Simulation summary

compound & symmetry & case & measured & theory & result \\
\hline
Ga2S3 & Imm2 & at 4 GPa & Ga2S3 (Cc) at ambient pressure: band gap = 3.2 eV & DFT-LDA & theoretical band gap 1.56 eV \\
MoSeTe & R3m & - & - & PBE+D3(BJ) & E$_{form}$ -0.45 eV atom⁻¹ \\
InGaAl2O6 & R3 & (10-10)-plane biaxial strain: -3% & - & DFT (PBE) & unit cell dimension c 13.17 Å; crystallographic density D$_{x}$ 5.689 g/cm³; average nearest-neighbor distance ⟨d$_{NN}$⟩ 1.909 Å; smallest first-neighbour distance of oxygen 1.855 Å; d$_{max}$ from O to its first coordination shell 2.349 Å; strain along the (10-10) plane normal 2.461 % \\
Mo2ReS5Se & - & two-dimensional structure & - & DFT (PBE) & E$_{form}$ -0.64 eV atom⁻¹ \\